1. Au6 Ba1 Mg12 in R$\bar{3}$m: DFT (r2SCAN) Ba-site V$_{zz}$ 3.80 ×10²¹ V/m², η$_{Q}$(Ba) 0.00, magnitude of the Ba quadrupole coupling constant 21.7 MHz, max. NQR freq. (Ba) 10.9 MHz